Calculated properties

When Al₂Ga₃InN₆ in P-4m2 ((001) biaxial strain, ε_∥ = +3%, ε_⊥ = 0) is calculated with PBE, the calculated direct band gap is 1.135 eV.
When Zn₃TeO₆ in R3 is calculated with PBEsol, the calculated direct band gap is 1.267 eV.
We ran PBEsol on SnZrPb₂O₆ in P4mm and found that its formation energy is -2.0 eV/atom.
We ran PW91 on Al₂Cu in I4/mmm ((001) biaxial strain, ε_∥ = +2.4%, ε_⊥ = 0) and found that its DOS near E_F (about ±0.2 eV) is 0.365 states/eV per atom and its average Fermi velocity is 11.29 10⁵ m/s.
When HgCd₅S₆ in P3m1 is calculated with PET-OMat-S (machine-learned potential), the formation energy is -0.6 eV/atom.
When TiGe in F-43m (at the lattice parameters of SnGe) is calculated with PET-OMat-S (machine-learned potential) (remark: without LO-TO splitting), the highest-frequency Γ mode without LO–TO splitting is 179 1/cm.
When Sc5In2N7 in R-3m is calculated with MACE-MPA-0 (machine-learned potential), the second-order elastic constant C44 is 96.10 GPa, the Hill-averaged Poisson ratio is 0.236, the polycrystalline longitudinal sound velocity is 7.769 km s⁻¹, the v_t (polycrystal) is 4.569 km s⁻¹ and the Debye temperature from elastic constants is 659.8 K.
We ran PET-OMat-S (machine-learned potential) on ordered Ga₀.₅Al₀.₅N in P3m1 (+1.6% (0001) biaxial strain) and found that its ΔE vs. the undeformed cell is 7.416 meV atom⁻¹ and its average in-plane stress (σ_xx + σ_yy)/2 (tensile > 0) is 6.438 GPa.
We ran PBE on a sheet of Zr4SSeTe6 and found that its calculated energy gap is 0.0 eV.
When AlBNAs in R3m is calculated with r2SCAN, the calculated energy gap is 0.5 eV.
We ran LDA on Cu2AlSn in P-6m2 and found that its calculated energy gap is 0.0 eV.
When ordered AlSb₀.₂₅As₀.₇₅ in Amm2 is calculated with PBE0@PBE, the calculated energy gap is 2.0 eV.
When SnHfS₃Se in Cm (+2% (001) biaxial strain) is calculated with r2SCAN+rVV10, the calculated energy gap is 0.2 eV.
We ran SevenNet-0 (machine-learned potential) on ordered Sn₀.₅Ge₀.₅Ti₂O₆ in C2 and found that its K_0 is 10 GPa.
We ran MACE-MPA-0 (machine-learned potential) on SnMnNSb in P3m1 (remark: without LO-TO splitting) and found that its highest-frequency Γ mode without LO–TO splitting is 496 1/cm.
We ran r2SCAN on Al₂In₄P₃N₃ in Cm (remark: doubtful: it includes the strain energy of another functional's geometry) and found that its formation energy is -0.3 eV/atom.
We ran PBEsol on NiFeB₂ in Amm2 (-0.5% (001) biaxial strain) and found that its net spin moment is 0.2 μB/atom.
When NbZrO₄ in P4/mmm (uniaxial [001] strain of +2.4%) is calculated with LDA, the DOS near E_F (about ±0.2 eV) is 0.766 states/eV per atom, the ΔE vs. the undeformed cell is 8.223 meV atom⁻¹ and the uniaxial stress (tension positive) is 10.64 GPa.
When ordered Sn₀.₅Si₀.₅O₂ in P-3m1 is calculated with LDA (remark: doubtful), the hole conductivity effective mass (directional harmonic mean) is 2.356 m₀.
When In3AlP3As in R3m is calculated with r2SCAN+rVV10, the calculated energy gap is 1.2 eV.
We ran r2SCAN on Cr₂MnO₄ in I4₁md (remark: doubtful) and found that its hole conductivity effective mass (directional harmonic mean) is 4.726 m₀.
When VSnS₂Se₂ in P-3m1 is calculated with PBE, the DOS near E_F (about ±0.2 eV) is 0.269 states/eV per atom, the degree of spin polarisation around E_F is 76.83 % and the largest on-site spin moment is 1.487 Bohr magnetons.
We ran rev-vdW-DF2 on Mg₃GeO₄ in Cm and found that its formation energy is -2.4 eV/atom.
When NbZrHfS₆ in P3m1 (-2.4% (0001) biaxial strain) is calculated with LDA, the calculated energy gap is 0.0 eV.